Computed values

gamma-P3N5 (Imm2), (100) surface, 6.5 Å film | LAK | workfunction 6.81 eV
beta-InSe (P6₃/mmc), neutral In-site vacancy, 32-site supercell | LDA (remark: doubtful) | total spin magnetic moment of the cell 0.000 μ_B | maximum local spin moment 0.000 μ_B
InGa₂Al₃N₆ (indium gallium aluminum nitride) (Cm) | PET-OMat-S (machine-learned potential) | average volume per atom 11.8 A^3/atom
B₃P₂Sb(112̄0) surface (P3m1), t_film = 5.1 Å | PBE | workfunction 5.36 eV
Zn₂CdHgS₄ (zinc cadmium mercury sulfide) (P4̄2m) | PBE | electron band mass 0.11 m_e
TaSiC₂ (P3m1) | PET-OMAD-S (machine-learned potential) | E_form 0.00 eV/atom
Bi₂Sb₂S₃Se₃ (Cm) | PBE+D3(BJ) | lattice parameter along the a axis 6.956 Å | b 4.013 Å | unit-cell parameter c 18.71 Å | density ρ 6.375 g/cm^3 | average distance from each atom to its closest neighbor 2.784 Å | average distance between Se and its 3 nearest neighbours 2.931 Å
antifluorite Li₂O, neutral O-site vacancy, 24-site supercell | SCAN | calculated gap between the highest occupied and lowest unoccupied levels 2.500 eV